Computed values

am-InGaZnO4, Ga atom (bonded to 5 O; 3.99 Å from the defect) at an O vacancy holding one H (charge -1; as H on metal; the missing O was bonded to 1 Ga and 2 Zn; nearest metals Ga at 1.7 Å, Zn at 1.9 Å, Zn at 2.1 Å, Ga at 3.2 Å and Ga at 3.6 Å) | r²SCAN (remark: not checked against measurements; a learned potential made the glass; it may ionize in a larger cell; metals trap two of the electrons, and in HSE06 such forms are almost never as stable as charge +1; without the cell's charged background, about 0.2 eV higher per unit of positive charge; with the core hole its sign may differ) | initial-state Ga 1s core-level binding energy shift relative to the Ga average in the defect-free film: 0.35 eV | ΔE_B(Ga 1s, initial state) with respect to the same site in the defect-free cell: 0.15 eV